the self-trapped-hole peroxide state (q = +2) in amorphous InGaZnO4 quenched at 270 K/ps (within a few Å of an O site at the valence band maximum, originally coordinated to three Zn (1.94, 1.99, 2.00 Å) and one In (2.22 Å)) was studied in r2SCAN meta-GGA (remark: a learned potential made the glass; not checked against measurements, and a related check on crystals missed; a single hole may be bound too weakly; one site in one model; includes a lasting rearrangement of the glass), where its transition level ε(+2/+1) measured down from the CBM equals 1.39 eV and its transition level ε(+2/+1) measured from the VBM equals 0.10 eV.